First-principles data

Q: What does PBEsol+DMFT give for Bi2NiLa (P4/nmm) (using the LaNiSb2 cell parameters)?
A: The largest screened d-shell local moment in the paramagnetic phase is 0.079 μB, the largest instantaneous d-shell magnetic moment is 0.937 μB and the quasiparticle mass renormalisation is 1.205.

Task: estimate the PBEsol+DMFT result for NbTa4CrB6 (P2/m).
Answer: largest screened d-shell local moment in the paramagnetic phase 0.345 μB, largest instantaneous d-shell magnetic moment 1.908 μB and quasiparticle mass renormalisation 1.152

Task: estimate the PBEsol+DMFT result for Ni2S2ClI (Pmm2).
Answer: largest screened d-shell local moment in the paramagnetic phase 0.259 μB, largest instantaneous d-shell magnetic moment 1.099 μB and quasiparticle mass renormalisation 1.296

Q: What does PBEsol+DMFT give for TiS2Br2 (C2/m)?
A: The largest screened d-shell local moment in the paramagnetic phase is 0.000 μB and the largest instantaneous d-shell magnetic moment is 1.418 μB.

Task: estimate the PBEsol+DMFT result for Ir2CoNi13 (P4/mmm).
Answer: largest screened d-shell local moment in the paramagnetic phase 1.527 μB and largest instantaneous d-shell magnetic moment 1.815 μB

Task: estimate the PBEsol+DMFT result for Al2Cu3Mn (P4/mmm) (using the MnRu3Al2 cell parameters).
Answer: largest screened d-shell local moment in the paramagnetic phase 3.468 μB and largest instantaneous d-shell magnetic moment 3.616 μB

Q: What does PBEsol+DMFT give for G-phase Al12Mn?
A: The largest screened d-shell local moment in the paramagnetic phase is 0.216 μB, the largest instantaneous d-shell magnetic moment is 1.948 μB and the quasiparticle mass renormalisation is 1.087.

Task: estimate the PBEsol+DMFT result for titanium diselenide (P4_2/mnm).
Answer: largest screened d-shell local moment in the paramagnetic phase 0.036 μB, largest instantaneous d-shell magnetic moment 1.498 μB and quasiparticle mass renormalisation 1.109